{"compound": "lonsdaleite-type elemental tin", "system": "(0001) surface plane, 11.3 Å film with H-terminated surfaces", "method": "rSCAN", "electron affinity [eV]": 4.47}
{"compound": "B1 sodium hydride", "system": "(110) surface plane, 10.2 Å thick layer", "method": "LDA", "surface energy [J/m²]": 0.59}
{"compound": "Na2TaNbS6", "space_group": "R3, no. 146", "method": "PET-OMat-S (machine-learned potential)", "formation energy [eV per atom]": -0.91}
{"compound": "InSb (indium(III) antimonide)", "system": "(110) surface plane, 14.1 Å thick layer", "method": "GGA-PBE", "electron affinity [eV]": 4.11, "observed": "electron affinity = 4.59 eV (single crystal, (110) face, photoelectric threshold minus gap)"}
{"compound": "Ba7Ga4As9", "space_group": "Pmmn, no. 59", "system": "Ge on the As site (site 5 of 5), on 1 of 18 sublattice sites", "method": "GGA-PBEsol", "lattice constant a [Å]": 10.15, "lattice constant b [Å]": 16.97, "lattice constant c [Å]": 6.672, "mean distance from the doped site to its 2 nearest neighbours [Å]": 2.468, "change in volume per atom [%]": 0.066}
{"compound": "ordered NaCl0.6Br0.4", "space_group": "C2/m, no. 12", "system": "(100) surface plane, 9.1 Å thick layer", "method": "GGA-PBE", "calculated smallest direct gap [eV]": 4.350}
{"compound": "PdNiGeSi", "space_group": "Pmm2", "system": "(110) surface, 4.6 Å film", "method": "r²SCAN", "remark": "doubtful: it includes the strain energy of another functional's geometry", "surface energy [J/m²]": 0.79}
{"compound": "Ta4Co2N", "space_group": "Fd-3m, no. 227", "method": "GGA-PBE", "density of states within about 0.4 eV of the Fermi level [states/eV per atom]": 0.926, "spin polarisation near the Fermi level [%]": -13.49, "largest spin moment on one atom [μB]": 0.832}